First-principles data

Q: What does PBEsol (partly with r2SCAN force constants) + T-matrix and Boltzmann transport give for the point defect Ru$_\text{Si}$ in 4H-CSi (4H polytype, hexagonal (h) Si site, neutral, 1e20 defects/cm³) (remark: the same calculation in r2SCAN missed its lab check; from a small supercell, whose images affect the defect strongly)?
A: The mode-averaged phonon-defect scattering rate at 2 THz with only the interatomic force constants (IFCs) perturbed is 0.078 ns⁻¹, the mode-averaged phonon-defect scattering rate at 3 THz with only the interatomic force constants (IFCs) perturbed is 0.44 ns⁻¹, the mode-averaged phonon-defect scattering rate at 4 THz with only the interatomic force constants (IFCs) perturbed is 1.7 ns⁻¹, the mode-averaged phonon-defect scattering rate at 6 THz with only the interatomic force constants (IFCs) perturbed is 37 ns⁻¹, the mode-averaged phonon-defect scattering rate at 8 THz with only the interatomic force constants (IFCs) perturbed is 110 ns⁻¹ and the mode-averaged phonon-defect scattering rate at 12 THz with only the interatomic force constants (IFCs) perturbed is 60 ns⁻¹.